First-principles data

1. asymmetric 52.2° grain boundary (5 -11 3)/(-5 -9 7) (Σ31) in CsCl-type RuAl: RPBE (remark: not checked against measurements; a lower structure may exist) grain-boundary energy γ$_{GB}$ 1.54 J/m²
2. Sigma-3 (44$\bar{5}$)/($\bar{2}$$\bar{2}$7)[1$\bar{1}$0] asymmetric tilt grain boundary in face-centered cubic Ir: r2SCAN meta-GGA (remark: this method missed its lab check) grain-boundary energy, γ$_{GB}$ 1.432 J/m², excess volume normalized by grain boundary area 0.23 Å
3. 31° asymmetrical ($\bar{1}$ 1 $\bar{5}$)//(2 $\bar{1}$ 4) grain boundary in TiSi$_2$ (C54), with c the longest axis and a the shortest: RPBE (remark: not checked against measurements) grain-boundary energy γ$_{GB}$ 1.41 J/m²
4. Σ31 (51-60) twin boundary in WC-type TaN: r2SCAN meta-GGA (remark: not checked against measurements; a lower structure may exist) grain-boundary energy, γ$_{GB}$ 2.550 J/m², excess volume normalized by grain boundary area 0.38 Å
5. the Σ27 (115)[1-10] symmetric tilt grain boundary in rock-salt MgO: r2SCAN meta-GGA (remark: not checked against measurements) grain-boundary energy, γ$_{GB}$ 2.255 J/m², excess volume normalized by grain boundary area 1.39 Å
6. Σ13 (320) twin boundary in B20 CoSi: DFT (PBEsol) (remark: not checked against measurements) grain-boundary energy, γ$_{GB}$ 1.497 J/m²
7. Σ85 (13 1 0)[001] symmetric tilt grain boundary in bcc Mo: DFT (PBEsol) (remark: the same calculation in r2SCAN missed its lab check; may depend on the cell's size) grain-boundary energy, γ$_{GB}$ 1.281 J/m²
8. Σ11 (332)[1-10] symmetric tilt grain boundary in diamond-cubic Si: HSE06 hybrid DFT (remark: not checked against measurements; may depend on the cell's size) grain-boundary energy, γ$_{GB}$ 0.429 J/m²
9. (111) symmetric tilt boundary about the [1$\bar{1}$0] axis in rutile-phase SnO$_2$: r2SCAN meta-GGA (remark: not checked against measurements) grain-boundary energy, γ$_{GB}$ 1.023 J/m², excess volume normalized by grain boundary area -0.01 Å
10. Σ5 (430)/(100)[001] asymmetric tilt boundary in an fcc Rh bicrystal: DFT (PBEsol) (remark: the same calculation in r2SCAN missed its lab check) grain-boundary energy, γ$_{GB}$ 1.778 J/m²
11. Σ11 (113)[1-10] symmetric tilt grain boundary in rock-salt TiC: r2SCAN meta-GGA (remark: not checked against measurements) grain-boundary energy γ$_{GB}$ 1.408 J/m², area-normalised excess volume 0.15 Å
12. Σ5 (310) symmetric tilt boundary with [001] tilt axis in face-centered cubic gold: RPBE (remark: the same calculation in r2SCAN missed its lab check) grain-boundary energy, γ$_{GB}$ 0.330 J/m²
13. asymmetric ($\bar{1}$ 1 $\bar{1}$0)/(1 0 1) grain boundary with a misorientation of 56° in C11b MoSi$_2$: RPBE (remark: not checked against measurements) grain-boundary energy γ$_{GB}$ 2.2 J/m²
14. the Σ5 (310)[001] symmetric tilt grain boundary in rutile TiO2: HSE06 hybrid DFT (remark: not checked against measurements; may depend on the cell's size) grain-boundary energy, γ$_{GB}$ 0.985 J/m²
15. [1$\bar{1}$00](22$\bar{4}$3) STGB of hcp Re: RPBE (remark: the same calculation in r2SCAN missed its lab check; may depend on the cell's size) grain-boundary energy, γ$_{GB}$ 1.536 J/m²
16. [1$\bar{1}$00]-tilt symmetric grain boundary on (22$\bar{4}$1) in hcp-Zr: r2SCAN meta-GGA (remark: this method missed its lab check; may depend on the cell's size) grain-boundary energy γ$_{GB}$ 0.556 J/m², area-normalised excess volume 0.07 Å